* CuBi$_{2}$SbS$_{5}$ (Cmc2$_{1}$, #36): r2SCAN volume 23.6 Å^3/atom
* AgPt$_{3}$La$_{2}$As$_{4}$ (P$\bar{4}$m2, #115): r2SCAN volume 20.2 Å^3/atom
* Al$_{5}$Fe$_{6}$Ta (P2/m, #10): r2SCAN volume 12.6 Å^3/atom
* AgCoLa$_{5}$ (C2/c, #15): r2SCAN volume 30.4 Å^3/atom